First-principles data

r²SCAN+rVV10 predicts that a cell of 16 CaO formula units in the NaCl structure with 2 Mg substituting for Ca (one quasi-random cell, stress-free, space group Fmmm, pseudocubic axes a ≤ b ≤ c) (remark: not checked against measurements) has an a of 4.714 Å, a unit cell parameter b of 4.715 Å, a c lattice parameter of 4.715 Å, a V per formula unit of 26.21 Å³ and a max. cell-angle deviation from 90° of 0.1 degrees.
r²SCAN+rVV10 predicts that the polar Pca2₁ phase of ZrO2 with 6.25 cat.% Zn and 6.25 cat.% W (0 GPa, Zr28Zn2W2O64 quasirandom supercell, single configuration) (remark: not checked against measurements) has a lattice constant a of 5.263 Å, a b-axis lattice parameter of 5.037 Å and a c-axis lattice constant of 5.069 Å.
r2SCAN gives GaN with dual cation substitution by Ca (12.5%) and Ge (12.5%) in the layered-hexagonal (h-BN-type) phase, layers held planar (0 GPa, Ga36Ca6Ge6N48 quasirandom supercell, single configuration) (remark: not checked against measurements) a lattice constant a of 3.400 Å and a c-axis lattice constant of 4.665 Å.
r²SCAN+rVV10 gives GaN with dual cation substitution by Zn (8.33%) and Hf (8.33%) in the layered-hexagonal (h-BN-type) phase, layers held planar (lattice-matched in plane to wurtzite (0001), biaxially strained by +2%, one SQS supercell (Ga40Zn4Hf4N48)) (remark: not checked against measurements) a lattice constant a of 3.284 Å and a c-axis lattice constant of 4.839 Å.
r²SCAN+rVV10 gives the 8-formula-unit SrHfO3 perovskite supercell with 4 Sn substituted for Hf (single SQS, zero stress, space group P-1, pseudocubic axes a ≤ b ≤ c) (remark: not checked against measurements) an a of 4.053 Å, a unit cell parameter b of 4.058 Å, a c lattice parameter of 4.059 Å, a V per formula unit of 66.76 Å³, an average inter-octahedral bond angle at the shared anions of 158.3 degrees and a max. cell-angle deviation from 90° of 0.1 degrees.
PBEsol predicts that Al3Ir [P63/mmc] (Na3As-type) has an a of 4.269 Å and a c lattice constant of 7.735 Å. In experiments on it, c = 7.756 Å (Na3As type).
r²SCAN+rVV10 gives rock salt ZnO with Si on 2.08% of the cation sites and compensating vacancies on 2.08% of the cation sites (stress-free, one quasi-random Zn46SiO48 cell) (remark: not checked against measurements) a lattice constant a of 4.246 Å.
HSE06 gives polar orthorhombic (Pca21) ZrO2 with Se on 3.12% of the anion sites (stress-free, Zr32O62Se2 cell) (remark: not checked against measurements) a lattice constant a of 5.305 Å, a b-axis lattice parameter of 5.106 Å and a c-axis lattice constant of 5.110 Å.
r²SCAN+rVV10 gives layered hexagonal (held flat) Al0.67Sc0.33N with Ca on 4.17% of the cation sites and Ti on 4.17% of the cation sites (stress-free, one quasi-random Al28Sc16Ti2Ca2N48 cell) (remark: not checked against measurements) a lattice constant a of 3.471 Å and a c-axis lattice constant of 4.303 Å.
r²SCAN+rVV10 predicts that rutile-phase TiO2 containing 1 Mg in place of Ti and 1 vacant O site per 8 formula units (energetically preferred among sampled configurations, (110) thin film coherent with MoO2, P1 structure, axes a ≤ b of the rutile parent cell) (remark: not checked against measurements; for one orientation of the dopants; the film keeps a shear from its dopants' order) has an a of 4.775 Å, a unit cell parameter b of 4.786 Å and a c lattice parameter of 2.781 Å.
PBEsol predicts that rock salt Zn0.67Mg0.33O with In on 8.33% of the cation sites and compensating vacancies on 4.17% of the cation sites (stress-free, one quasi-random Zn26Mg16In4O48 cell) (remark: not checked against measurements) has a lattice constant a of 4.282 Å.
PBEsol predicts that layered hexagonal (held flat) GaN with Li on 12.5% of the cation sites and Ti on 25% of the cation sites (stress-free, one quasi-random Ga30Ti12Li6N48 cell) (remark: not checked against measurements) has a lattice constant a of 3.370 Å and a c-axis lattice constant of 4.485 Å.